Calculated properties

compound	symmetry	system	theory	remark	result
Ni2GeSi (001)	P21/m	17.0 Å thick film	GGA-PBEsol	-	work function φ 4.50 eV
LuSc2F9	Cmmm	Al substituting for Sc, 1 in 4	GGA-PBEsol	doubtful	computed largest gap near EF 5.947 eV; computed gap between the highest occupied and lowest unoccupied levels 5.947 eV